DFT results

r²SCAN+D3(BJ) run on InGaAt6 (space group C2) (remark: doubtful) finished: electron effective mass = 0.79 mₑ
DFT-HSE06 run on Ti₈LiPtCu₂ (space group C2/m) finished: calculated bandgap energy = 0.00 eV